Calculated properties

[r2SCAN] Ti2AlC (P63/mmc), MAX-phase structure, in tension along [0001], other stresses relaxed: length of the most stretched Ti–Al bond at 27.5% tensile strain = 3.580 Å